{"compound": "strontium magnesium molybdate (Sr2MgMoO6)", "space_group": "Fm-3m", "method": "the Bethe-Salpeter equation (on r2SCAN's bands)", "BSE-calculated electron–hole binding energy of the lowest-lying spin-singlet exciton [eV]": 1.064, "energy of the first bright exciton relative to the lowest singlet exciton [meV]": 713, "total oscillator strength of the lowest bright exciton [per nm³]": 1.91, "singlet–triplet energy gap ΔE_ST [meV]": 337.5}
{"compound": "Zr3Os2Pt", "space_group": "P-3m1", "method": "r2SCAN, from the optical spectrum", "plasma frequency of the conduction electrons [eV]": 4.30}
{"compound": "indium monosulfide (InS)", "space_group": "Pnnm", "method": "HSE", "E_form [eV/atom]": -0.62, "lab value": "formation enthalpy = -140.6 kJ/mol (298 K)"}
{"compound": "PbHClF2", "space_group": "P21/m", "method": "DD-r2SCANH with spin-orbit coupling", "calculated band gap [eV]": 5.87}